crystal	symmetry	method	calculated band gap Eg [eV]
Mg2GeTe4	I-42m, #121	DFT-PBEsol	0.9